1. gaseous SbEtCl2, name: dichloro(ethyl)antimony: binary-encounter-Bethe (BEB) theory on G0W0 levels//ωB97X-D3(BJ) (remark: not checked against measurements) total electron-impact ionization cross section at 10 eV 0.0688 Å², total electron-impact ionization cross section at 12 eV 0.608 Å², total electron-impact ionization cross section at 15 eV 2.94 Å², total electron-impact ionization cross section at 20 eV 7.26 Å², total electron-impact ionization cross section at 30 eV 12.9 Å², total electron-impact ionization cross section at 50 eV 17.0 Å²